BGa₃Al₃Sb₇ [R3m] was studied in r2SCAN, where its volume equals 28 Å³ per atom.